Computed values

Task: estimate the r²SCAN result for LaMgPtAl (Amm2, orthorhombic).
Answer: per-atom electron population of the occupied La(5d) states 2.4, La 5d-band center vs. E_F (occupied states) -2.44 eV, per-atom electron population of the occupied La(4f) states 0.2, La 4f-band center vs. E_F (occupied states) -1.95 eV, per-atom electron population of the occupied Pt(5d) states 9.1 and Pt 5d-band center vs. E_F (occupied states) -3.88 eV